Calculated properties

* ScNb3Sn2C2 (P3m1): r²SCAN free-carrier plasma frequency 4.19 eV, rms band velocity at the Fermi level 5.16 ×10⁵ m/s, ρλ 15.5 ×10⁻¹⁶ Ω m², smallest principal plasma frequency 2.09 eV, ħω_p (max) 4.92 eV, ρλ product along the best axis 11.6 ×10⁻¹⁶ Ω m²
* La4Ag3Au2 (P-3m1): r²SCAN free-carrier plasma frequency 3.23 eV, rms band velocity at the Fermi level 3.86 ×10⁵ m/s, ρλ 19.4 ×10⁻¹⁶ Ω m², smallest principal plasma frequency 2.70 eV, ħω_p (max) 3.47 eV, ρλ product along the best axis 17.2 ×10⁻¹⁶ Ω m²
* SrCdSi (P6$_3$/mmc): r²SCAN free-carrier plasma frequency 0.79 eV, rms band velocity at the Fermi level 3.00 ×10⁵ m/s, ρλ 300 ×10⁻¹⁶ Ω m², smallest principal plasma frequency 0.51 eV, ħω_p (max) 0.90 eV, ρλ product along the best axis 262 ×10⁻¹⁶ Ω m²
* NdTe (Fm$\bar{3}$m): r2SCAN+rVV10 free-carrier plasma frequency 5.87 eV, rms band velocity at the Fermi level 8.66 ×10⁵ m/s, ρλ 12.8 ×10⁻¹⁶ Ω m²
* type-I clathrate Ba$_4$Si$_{23}$: r²SCAN free-carrier plasma frequency 1.71 eV, rms band velocity at the Fermi level 2.02 ×10⁵ m/s, ρλ 37.6 ×10⁻¹⁶ Ω m²
* Hf$_2$Al (P6$_3$/mmc): r²SCAN free-carrier plasma frequency 3.86 eV, rms band velocity at the Fermi level 3.90 ×10⁵ m/s, ρλ 13.2 ×10⁻¹⁶ Ω m², smallest principal plasma frequency 3.57 eV, ħω_p (max) 4.39 eV, ρλ product along the best axis 11.0 ×10⁻¹⁶ Ω m²
* V$_7$Zn (R$\bar{3}$m): r²SCAN free-carrier plasma frequency 3.96 eV, rms band velocity at the Fermi level 2.95 ×10⁵ m/s, ρλ 9.89 ×10⁻¹⁶ Ω m², smallest principal plasma frequency 3.88 eV, ħω_p (max) 4.11 eV, ρλ product along the best axis 9.22 ×10⁻¹⁶ Ω m²
* BaPd2AuP (P4/nmm): r²SCAN free-carrier plasma frequency 2.58 eV, rms band velocity at the Fermi level 2.88 ×10⁵ m/s, ρλ 26.9 ×10⁻¹⁶ Ω m², smallest principal plasma frequency 1.91 eV, ħω_p (max) 3.55 eV, ρλ product along the best axis 17.4 ×10⁻¹⁶ Ω m²
* Y6CuBr10 (P-1): r2SCAN+rVV10 free-carrier plasma frequency 1.53 eV, rms band velocity at the Fermi level 2.81 ×10⁵ m/s, ρλ 62.1 ×10⁻¹⁶ Ω m², smallest principal plasma frequency 1.10 eV, ħω_p (max) 1.83 eV, ρλ product along the best axis 45.0 ×10⁻¹⁶ Ω m²
* Ta2RuRh (I4/mmm): r²SCAN free-carrier plasma frequency 6.66 eV, rms band velocity at the Fermi level 5.10 ×10⁵ m/s, ρλ 6.22 ×10⁻¹⁶ Ω m², smallest principal plasma frequency 5.96 eV, ħω_p (max) 6.98 eV, ρλ product along the best axis 5.83 ×10⁻¹⁶ Ω m²
* CsYbGaS$_3$ (Cmcm): r2SCAN+rVV10 free-carrier plasma frequency 1.23 eV, rms band velocity at the Fermi level 1.59 ×10⁵ m/s, ρλ 87.3 ×10⁻¹⁶ Ω m², smallest principal plasma frequency 0.28 eV, ħω_p (max) 1.96 eV, ρλ product along the best axis 35.5 ×10⁻¹⁶ Ω m²
* V$_6$Mo$_5$Ge (Immm): r²SCAN free-carrier plasma frequency 3.72 eV, rms band velocity at the Fermi level 3.54 ×10⁵ m/s, ρλ 13.7 ×10⁻¹⁶ Ω m², smallest principal plasma frequency 3.45 eV, ħω_p (max) 4.03 eV, ρλ product along the best axis 11.3 ×10⁻¹⁶ Ω m²